DFT results

DFT-r2SCAN predicts that a tungsten atom occupying a molybdenum lattice site in Mo$_{2}$Hg$_{2}$O$_{7}$ [P2/c] (1 in 8) has a unit-cell edge length a of 6.040 angstrom, a lattice constant b of 3.962 angstrom, a lattice constant c of 14.45 angstrom, a ⟨d$_{NN}$⟩ (dopant site, 4-fold coordination) of 1.833 angstrom and a relative change in volume per atom of -0.208 %.